Simulation summary

r²SCAN predicts that LiBaAgVSe4 in I-4 has a density of electronic states g(E) within roughly 0.2 eV on either side of the Fermi level of 0.386 states/eV per atom, a spin polarization ratio near the Fermi energy of 99.81 % and a largest single-site spin moment (m_max) of 1.184 μ_B. GGA-PBEsol gives PtNi5 in P-6m2 a density of electronic states g(E) within roughly 0.2 eV on either side of the Fermi level of 1.978 states/eV per atom, a spin polarization ratio near the Fermi energy of -81.67 % and a largest single-site spin moment (m_max) of 0.727 μ_B.